First-principles data

monoclinic HgZn$_{2}$CdSeTe$_{3}$ in Cm, under biaxial strain of +1% in the (001) plane by PET-OMAD-S+D3(BJ) (machine-learned potential) (remark: without LO-TO splitting) → highest optical phonon frequency at Γ 200 cm^-1
monoclinic HgCu$_{2}$GeS$_{2}$Te$_{2}$ in C2, under biaxial strain of -2% in the (010) plane by PET-OMat-S (machine-learned potential) (remark: without LO-TO splitting) → highest optical phonon frequency at Γ 321 cm^-1